{"formula": "silver platinum fluoride AgPtF₆", "sg": "P1̄, no. 2", "xc": "DFT-r2SCAN", "second-order elastic constant C11 [GPa]": 52.4, "second-order elastic constant C12 [GPa]": 20.2, "second-order elastic constant C13 [GPa]": 30.8, "second-order elastic constant C22 [GPa]": 46.5, "second-order elastic constant C23 [GPa]": 29.8, "second-order elastic constant C33 [GPa]": 60.7}